formula  symmetry  case  theory  remark  result
Ca interstitial in a-La$_2$Si$_2$O$_7$  -  in charge state +2, E$_F$ = (E$_{VBM}$ + E$_{CBM}$)/2, averaged over the most favourable site per cell  HSE06 on r²SCAN geometries  not checked against measurements; a learned potential made the glass  solution energy relative to a free Ca atom -6.04 eV
an extra Ni atom in amorphous MgAl2O4  -  charge +2, Fermi level at mid-gap, mean over cells' lowest sites  HSE06 on r²SCAN geometries  not checked against measurements; a learned potential made the glass  solution energy relative to a free Ni atom -2.67 eV
VSi2  P6222  interstitial Br, most stable site, Br takes a site of Si and pushes that atom out, Br next to 5 V and 9 Si, host Si displaced off the lattice sites, Br taken from HBr with release of H2  r²SCAN  not checked against measurements; the lowest interstitial has a host atom off its site, which may take a high barrier to reach; in the undisturbed crystal it would dissolve less, bind to vacancies much more strongly and perhaps move faster  E$_{sol}$ (no ZPE) 8.56 eV; zero-point-corrected energy of solution ΔE$_{sol}$ 8.57 eV
Ni2Si  Pnma  Rh on Si's site  RPBE on r²SCAN geometries  not checked against measurements  dissolution energy of Rh with elemental bulk Rh and Si as reference states 2.06 eV
tetragonal Ti$_2$N  P4$_2$/mnm, No. 136  palladium interstitial defect  r²SCAN  not checked against measurements  E$_{sol}$(Pd) vs. bulk Pd 3.76 eV
TiSi  Pnma  V on Ti's site  RPBE on r²SCAN geometries  not checked against measurements  dissolution energy of V with elemental bulk V and Ti as reference states 0.80 eV
hexagonal Ta$_2$AlC  P6$_3$/mmc, No. 194  antimony interstitial defect  PBEsol on r²SCAN geometries  not checked against measurements; it pushes an atom of Al off its site  E$_{sol}$(Sb) vs. bulk Sb 2.92 eV
orthorhombic IrSi  Pnma, No. 62  gold incorporated on the iridium sublattice, element-rich limits at μ$_i$ = μ$_i$(pure element) or where a vacancy formation energy reaches zero, other compounds neglected  r²SCAN  not checked against measurements  solution energy of Au under Ir-rich conditions, relative to bulk Au 1.13 eV; solution energy of Au under Si-rich conditions, relative to bulk Au -0.33 eV